Simulation summary

SnMoO4F2 (P-1) was studied in r²SCAN+rVV10, where its atomic volume equals 13.1 Å³/atom.

Within r²SCANh, Th2CsI5 (No. 2) is found to have a theoretical bandgap energy of 0.78 eV.

The (131) surface of AlFe3Si5 (No. 35) (no spin) was studied in r2SCAN, where its γ_surf equals 1.87 J/m^2.

Ga4SrO7 (No. 15) was studied in HSE06, where its theoretical bandgap energy equals 4.36 eV.

Within r2SCAN, Zn2O(CN2) (P-4m2) is found to have a bulk modulus of 112 GPa.

The (031) surface of Tm3Pt2Ga9 (Immm) was studied in r2SCAN, where its γ_surf equals 1.22 J/m^2.

Within r2SCAN, Ac3Ba2As2S3 (No. 139) is found to have an atomic volume of 32.2 Å³/atom.

Ba3SrGe2 (P21/m) was studied in PBEsol, where its E_f equals -0.55 eV/atom.

The (100) surface of Nb2CoO3 (No. 123) was studied in RPBE, where its E_ads(N) from RPBE equals -1.07 eV.

Within r2SCAN, the H_i defect in Pr2LiSbO6 (No. 14) (remark: 4f moments left out) is found to have a binding energy of a single interstitial H atom of -1.86 eV, a volume occupied by a single inserted H atom of 14.2 Å3 and a change in total cell magnetisation on addition of one hydrogen atom of 1 μB.

Within RPBE, the (110) surface of Zn7PdRu8Sb8 (No. 225) is found to have an E_ads(H) from RPBE of -0.64 eV.

The (110) surface of CaSc4O6 (C2/m) was studied in r2SCAN, where its γ_surf equals 1.46 J/m^2.